Computed values

At the DFT (r2SCAN) level, a dilute F solute in delta-TaN (Fm-3m) shows a change of volume by one atom of F on N's site of 7.6 Å³.